| formula | space group | system | theory | remark | result |
|---|---|---|---|---|---|
| AgYTe2 | P-421m | Fe dopant on an Y site (Fe(Y)) | r2SCAN+rVV10 with HSE06 band edges | further charges may be stable | zero phonon line (electron capture at charge 0) 1.19 eV; relaxation energy (electron capture at charge 0) 0.15 eV; mean phonon energy (electron capture at charge 0) 16 meV; lower bound on the Huang Rhys factor (electron capture at charge 0) 9.6; classical barrier to nonradiative capture (electron capture at charge 0) 1.79 eV; emission peak if radiative (electron capture at charge 0) 1.04 eV |
| GaSc3O6 | R-3 | Sc vacancy (V(Sc)) | r2SCAN with HSE06 band edges | - | zero phonon line (electron capture at charge -2) 4.16 eV; relaxation energy (electron capture at charge -2) 1.11 eV; mean phonon energy (electron capture at charge -2) 61 meV; lower bound on the Huang Rhys factor (electron capture at charge -2) 18.3; classical barrier to nonradiative capture (electron capture at charge -2) 2.08 eV; emission peak if radiative (electron capture at charge -2) 3.05 eV |